Computed values

According to phonons at Γ and the response to a field (r2SCAN+rVV10), gallium(III) telluride (space group Cc, #9) has a DC dielectric constant specified in the AMSET settings of 13.2 and an effective phonon energy for polar optical scattering of 18 meV.
At the r2SCAN, with independent particles level, Bi6CaS4 (space group P-3m1, #164) shows a k_film(365 nm) of 2.41 and a thin-film refractive index (n) at λ = 365 nm of 3.79.
At the DFT-r2SCAN level, AlScMgO4 (space group Imma, #74) shows an average volume per atom of 10.7 Å3/atom.
At the DFT-HSE06 level, TlCsP2S6 (space group Imm2, #44) shows a calculated band gap of 2.86 eV.
According to HSEsol, Al4MgTe7 (space group Imm2, #44) has a formation enthalpy of -0.60 eV/atom.
According to r2SCAN, harmonic, CuRu4Ta2Ge (space group P4/mmm, #123) (element: Ge) has a lowest zone-centre optical mode frequency calculated with r2SCAN (negative if imaginary) of 87 cm^-1, a largest vibrational wavenumber at the Brillouin-zone centre (r2SCAN, LO shift omitted) of 238 cm^-1, a minimum r2SCAN phonon frequency at cell-doubling zone-boundary points (negative if imaginary) of 54 cm^-1, a frequency of the leading phonon instability in r²SCAN (negative, 0 if no mode is unstable) of 0 cm^-1, an ω_max (r2SCAN) of 258 cm^-1 and an average phonon frequency ⟨ω⟩ calculated with r2SCAN of 171 cm^-1.
According to DFT-HSE06, Be6W6Hf2SiC12 (space group C2/m, #12) has a formation enthalpy of -0.23 eV/atom.
According to DFT-r2SCAN, Cu5Ge5Si2 (space group P-3m1, #164) (no spin) has an average volume per atom of 17.1 Å3/atom.
At the DFT-r2SCAN level, Li5Ge3 (space group P6_3/mcm, #193) shows a formation enthalpy of -0.24 eV/atom.
According to DFT-r2SCAN, SnRbCsBrCl5 (space group Imm2, #44) has a net spin moment of 0.00 Bohr magnetons per atom.
According to DFT-HSE06, MgKHF2 (space group P-3m1, #164) has a calculated band gap of 6.22 eV.
According to r2SCAN+rVV10, Mg7Sn2Sb2 (space group Fd-3m) has a net spin moment of 0.00 Bohr magnetons per atom.
At the phonons alone in PBEsol, with the spins held in order, at 300 K level, Co6FeMn (space group P4/mmm, #123) shows a phonon contribution to the electrical resistivity at 300 K of 6.31 μΩ-cm and a phonon-limited electron MFP at 300 K of 29.9 nm.
At the DFT-r2SCAN level, Sn2Ag2Te3 (space group R-3m, #166) (carriers: holes, per-atom: 0.1) shows a SC transition temperature (r2SCAN, hole-doped, 0.1 h⁺/atom) of 2.2 K, an anisotropic Tc at a doping of 0.1 holes per atom (r2SCAN) of 2.4 K, a r2SCAN electron-phonon coupling constant λ at a doping of 0.1 holes per atom of 0.63 and a logarithmic average frequency of the Eliashberg function α²F(ω) from r2SCAN with 0.1 doped holes per atom of 8.1 meV.
According to r2SCAN's bands fitted to HSE06's (with spin-orbit coupling), ordered Sn0.75Ge0.25 (space group P-4, #81) (temperature: 300, bands: hse06, doping: 20) has an Eg used (HSE06+SOC, < 0 for band overlap) of 0.40 eV.
According to DFT-r2SCAN, Hf4BaRb2Ge3O16(010) (space group Cm, #8) has a specific surface energy of 0.88 J m⁻².
At the DFT-r2SCAN level, Fe2WB3 (space group Cmcm, #63) shows a net spin moment of 0.00 Bohr magnetons per atom.
At the r2SCAN+rVV10 level, Bi2SnSb2 (space group P3m1, #156) (wavelength: 633, thickness: 10) shows a b* of 0.0, a C* value in CIELAB colour space of 0.0, a flat-surface solar absorptance of 14 %, a visible light transmittance of a film 10 nm thick of 16 %, a hyperbolic window width ΔE of 0.00 eV and a reflectivity difference ΔR between polarisations at λ = 633 nm of 2 points.
According to DFT-r2SCAN, ilmenite-type SnTiO3 has a calculated density of 4.43 g/cm3, an E_hull (compound itself excluded from the hull) of 11 meV/atom and an atomization energy per atom of 5.84 eV/atom.
At the DFT-r2SCAN level, V2ZrCrO6 (space group Ibca, #73) shows a net spin moment of 0.00 Bohr magnetons per atom.
According to rev-vdW-DF2, SiP2S (space group Pmmn, #59) has a calculated band gap of 0.00 eV.
According to DFT-r2SCAN, La2O4 (space group Immm, #71) has a bulk elastic modulus of 98 GPa.
According to DFT-r2SCAN, CuNb2Ti(103) (space group P4/nmm, #129) has a specific surface energy of 2.16 J m⁻².
According to DFT-HSE06, In4GaAl3Te8I4Br4 (space group P3m1) has a calculated band gap of 1.69 eV.